Calculated properties

crystal	case	theory	remark	result
thermal ALD of CoSi2 on Si-terminated CoSi2(111) from Co(CO)3(NO), then Si2H6	doses: 10 Pa for 2 s then 100 Pa for 10 s, with 5 s purges	a mean-field microkinetic model on r2SCAN+rVV10//rev-vdW-DF2 (worse than guessing on published processes)	this model missed its lab check; the model has no sink for the precursor's carbon, so any that stays limits growth; saturation is unsure, as dense layers rebuild the surface; no growth of CoSi2, with solid Si3N4 favoured; that may be false, as this functional puts deposition too far uphill; not yet steady	net Co growth per cycle (200 °C) 0.00 atoms/nm²; net Si growth per cycle (200 °C) 0.00 atoms/nm²
thermal ALD of Co on Co(0001) from CoCp2, then chd	doses: 10 Pa for 2 s then 100 Pa for 10 s, with 5 s purges, chd: 1,3-cyclohexadiene	a mean-field microkinetic model on optB88-vdW//rev-vdW-DF2 (worse than guessing on published processes)	this model missed its lab check; the model has no sink for the precursor's carbon, so any that stays limits growth; saturation is unsure, as dense layers rebuild the surface; no growth of Co, with solid C favoured; that may be false, as this functional puts deposition too far uphill; a gap in growth may be false, as a full layer can jam in the model	net Co growth per cycle (200 °C) 0.0094 atoms/nm²